MoTi$_4$ (space group I4/m, tetragonal), ε_[100] = +1%, uniaxial by r²SCAN -> c-axis lattice parameter 3.205 Å, mass per unit volume 5.663 g/cm^3, average distance from each atom to its closest neighbor 2.660 Å, smallest first-neighbour distance of molybdenum 2.637 Å, distance from molybdenum to the furthest atom in its first coordination sphere 2.694 Å, mean ε$_{trans}$ -0.430 %